formula, case, method, thermopower at 900 K for a doping level of 1e+18 cm⁻³ [μV/K], thermopower at 900 K for a doping level of 1e+19 cm⁻³ [μV/K], thermopower at 900 K for a doping level of 1e+20 cm⁻³ [μV/K]
fluorite calcium fluoride, negative charge carriers (e⁻), HSE06+SOC, -560, -363, -177